Q: What does PET-OMat-S (machine-learned potential) give for tetragonal MoO4Ta (I41md, No. 109) (remark: doubtful: it relaxed to a cell whose proportions differ from the given one's by over 8%)?
A: The volume is 12 Å³ per atom.

Q: What does r2SCAN give for NbVC (Pnma)?
A: The volume is 13 Å³ per atom.